Computed values

Pt by GFN1-xTB (tight binding) → C11 196.9 GPa, C12 189.8 GPa, C44 -15.74 GPa; vs measured: C11 346.7 GPa (fcc, 298 K), C12 250.7 GPa (cubic, single crystal), C44 76.5 GPa (single crystal, 300 K)
Hf2TiSnS8, sheet by PBE → IP 6.26 eV
orthorhombic MgInP2C2 (space group Pmm2, #25), on the lattice of MgInB2C2 by PBEsol → average nearest-neighbor distance 1.882 Å, ⟨dNN⟩ (P site, 3-fold coordination) 1.794 Å
hexagonal PdRuSi (space group P-62m, #189), +2% biaxial strain in the (0001) plane, other dimensions held by MACE-MPA-0 (machine-learned potential) → energy difference ΔE with respect to the unstrained lattice 15.27 meV per atom, mean in-plane stress (negative in compression) 8.294 GPa
hexagonal BeSc2P2Te (space group P-6m2, #187) by HSE06 → computed direct gap Eg,dir 2.242 eV
monoclinic HfPtSe4 (space group P2/m, #10), -2.4% biaxial strain in the (100) plane by PBE+D3(BJ) → atomic volume 21.8 Å³ per atom
hexagonal InGaS2 (space group P63mc, #186) by r2SCAN+rVV10 → harmonic mean of the directional hole effective masses 0.394 m_e
trigonal NaHgB2C2 (space group P-3m1, #164) by LDA → mean density of states in a window of roughly ±0.2 eV centred on EF 0.265 states/eV per atom
trigonal GaAlPSb (space group P3m1, #156) by MACE-MPA-0 (machine-learned potential) → lowest Γ-point phonon frequency excluding acoustic modes (imaginary reported as negative) 40.97 cm^-1
trigonal RuNiBi2 (space group P-3m1, #164), +1.6% biaxial strain in the (0001) plane by MACE-MPA-0 (machine-learned potential) → energy difference ΔE with respect to the unstrained lattice 3.803 meV per atom, mean in-plane stress (negative in compression) 1.853 GPa
monoclinic GaAlO3 (space group Cm, #8), +0.75% biaxial strain in the (001) plane by PBEsol → energy difference ΔE with respect to the unstrained lattice 1.082 meV per atom, mean in-plane stress (negative in compression) 2.643 GPa
hexagonal FeCoSn2 (space group P6/mmm, #191) by PBE (remark: doubtful: it includes the strain energy of another functional's geometry) → formation enthalpy -0.02 eV per atom
orthorhombic Nb2O5 (space group Pbam, #55) by PBEsol → formation enthalpy -2.63 eV per atom; vs measured: Nb2O5 (phase not stated): formation enthalpy -462.96 kcal/mol (298 K)
cubic Cs2InAlCl6 (space group Fm-3m, #225) by PET-OMAD-S (machine-learned potential) → compression modulus 25 GPa
orthorhombic Cu5AuSn2 (space group Amm2, #38), +1% biaxial strain in the (010) plane by r2SCAN → atomic volume 15.2 Å³ per atom
orthorhombic Ta2Se5 (space group Pmmn, #59) by PBEsol → atomic volume 31.0 Å³ per atom
hexagonal MoSiC2 (space group P63mc, #186), +2% biaxial strain in the (0001) plane, other dimensions held by MACE-MPA-0 (machine-learned potential) → energy difference ΔE with respect to the unstrained lattice 10.62 meV per atom, mean in-plane stress (negative in compression) 7.133 GPa
rhombohedral WTiCAl (space group R3m, #160) by PBE+rVV10L (remark: doubtful: it includes the strain energy of another functional's geometry) → formation enthalpy -0.40 eV per atom
Y3AlN4 (space group P3m1) by PBEsol → theoretical density 4.579 g/cm³, average nearest-neighbor distance 2.115 Å, lattice parameter a 3.708 Å, c lattice constant 10.65 Å, ⟨dNN⟩ (Y site, 4-fold coordination) 2.227 Å
trigonal PbSi4C3Ge2 (space group P3m1, #156) by PBEsol → atomic volume 14.8 Å³ per atom
η2-AlCu, +2% biaxial strain in the (001) plane by PET-OMAD-S (machine-learned potential) → energy difference ΔE with respect to the unstrained lattice 6.796 meV per atom, mean in-plane stress (negative in compression) 3.896 GPa
FeMn2CSi (space group P4/mmm) by PET-OMat-S (machine-learned potential) → atomic volume 10.3 Å³ per atom
monoclinic PtNi4 (space group C2/m, #12), spins ferromagnetic by PBEsol → formation enthalpy -0.02 eV per atom
cubic Mg3P2 (space group Pn-3m, #224), +0.75% biaxial strain in the (111) plane by SevenNet-0 (machine-learned potential) → lowest Γ-point phonon frequency excluding acoustic modes (imaginary reported as negative) 74.56 cm^-1
orthorhombic Ag4CrO4 (space group Cmcm, #63) by r2SCAN → magnetic moment per atom 0.18 μB per atom
chalcopyrite CdSiAs2 (space group I-42d) by MS2 → conduction-band effective mass 0.08 m_e
monoclinic AgCu3As4S4 (space group Pm, #6), -1% biaxial strain in the (001) plane by PBEsol → distance from Cu to its farthest first-shell neighbor 2.387 Å, (001) out-of-plane strain 0.851 %
monoclinic Li3CuF6 (space group P21/c, #14) by HSE06 → magnetic moment per atom 0.20 μB per atom
cubic Sn3As4 (space group Fd-3m, #227) by LAK (remark: doubtful: it includes the strain energy of another functional's geometry) → formation enthalpy 0.17 eV per atom
hexagonal Tl3Mg (space group P63/mmc, #194), +1.5% uniaxial strain along [11-20] by WC (remark: doubtful) → mean density of states in a window of roughly ±0.2 eV centred on EF 0.448 states/eV per atom
BaSnS3 (space group P63/mmc) by PBEsol → atomic volume 25.1 Å³ per atom
hexagonal SnGe3Br8 (space group P-6m2, #187), -1.5% biaxial strain in the (0001) plane by rev-vdW-DF2 → computed direct gap Eg,dir 2.122 eV